Computed values

r2SCAN run on Tl₂Ga₂AlSb₅ (R3m, rhombohedral) finished: formation energy = -0.1 eV/atom
PET-MAD-S 1.6+D3(BJ) (machine-learned potential) run on Cd4SSe2Te (I-42m) finished: G_Hill = 13.97 GPa, Young's modulus (Voigt–Reuss–Hill average) = 38.32 GPa, stiffness matrix element C11 = 59.89 GPa, stiffness matrix element C12 = 44.24 GPa, stiffness matrix element C13 = 44.43 GPa, stiffness matrix element C33 = 59.99 GPa
HSE06+D3(BJ) run on Mo2SeTe3 (Pm) finished: incompressibility = 55 GPa
HSE06 run on Nb₄WCN₄ (P6̄m2, hexagonal) finished: calculated VBM–CBM gap = 0.0 eV
PET-OMAD-S (machine-learned potential) run on Cd2Mg2SeTe3 (P3m1) finished: volume = 32 Å³ per atom
WC run on Al₂ScPd₂ (C2/m, monoclinic), in the Mg₂ScPd₂ lattice finished: mean density of states in a window of roughly ±0.2 eV centred on EF = 0.332 states/eV per atom
HSE06 run on MgAgSe₂O₆ (C2/m, monoclinic), -1.2% uniaxial deformation along [100] finished: mean density of states in a window of roughly ±0.2 eV centred on EF = 0.168 states/eV per atom, strain-induced change in total energy = 0.202 meV atom⁻¹, longitudinal stress in uniaxial tension (+) or compression (−) = -0.349 GPa
HSE06 run on Sr₂RuCuSi₂ (P4̄m2, tetragonal) finished: calculated VBM–CBM gap = 0.0 eV
AM05 run on Mn₄Pd₄BiSb₃ (P4̄3m, cubic) finished: spin polarization P close to the Fermi level = 49.34 %, largest on-site spin moment = 3.876 Bohr magnetons
PBEsol run on Mg₂CdO₃ (Immm, orthorhombic) finished: static dielectric constant κ = 19
PBEsol+SOC run on Zr₃PdZn₂ (P4mm, tetragonal) finished: mean density of states in a window of roughly ±0.2 eV centred on EF = 0.735 states/eV per atom
PBEsol+SOC run on K2MoBr6 (R-3) finished: magnetization M = 0.2 μB/atom
r²SCAN+D3(BJ)-ATM run on Sc4In2YN7 (R3m) finished: calculated direct band gap = 1.739 eV
LDA run on TaSnSe4 (P2/m) finished: mean density of states in a window of roughly ±0.4 eV centred on EF = 0.369 states/eV per atom
DD-r²SCANH run on open-framework Si (Si24) (Cmcm), +1.6% uniaxial strain along [010] finished: calculated VBM–CBM gap = 1.1 eV; vs experiment: unstrained Si (orthorhombic o-Si24 (CAS zeolite type), Cmcm): band gap 1.3 eV (quasidirect, approximate)
vdW-DF3-opt1 run on Be₂Zn₄S₂TeSe₃ (C2, monoclinic) finished: direction-averaged hole mass mh (harmonic mean) = 0.309 m_e